First-principles data

compound & case & theory & remark & result \\
\hline
the fcc Ir(111) / Ir2Si-terminated MnP-type IrSi(101) junction & listed from the bottom up, matched at 12:3 surface cells, strained by up to 1.8%, close-packed rows parallel & r2SCAN & this method missed its lab check; an idealized interface & W$_{ad}$ (IrSi on Ir) 3.77 J m-2 \\
L12 Al3Sc(111) / 4 atomic planes of Mo2N (fcc metal with ordered N in half of its octahedral holes)(001) / L12 Al3Sc(111) junction & listed from the bottom up, matched at 3:5:3 surface cells, strained by up to 2.6%, close-packed rows parallel, the two leads twinned & r2SCAN & this method missed its lab check; an idealized interface & work of adhesion of the top Al$_3$Sc on Mo$_2$N 2.46 J m-2 \\